Simulation summary

When ordered PdTe0.5Se0.5S [No. 4] (superlattice, 2/2 stacking) is calculated with PBEsol, the Se–neighbour distance averaged over the 3 closest atoms is 2.384 Å and the Te–neighbour distance averaged over the 3 closest atoms is 2.541 Å.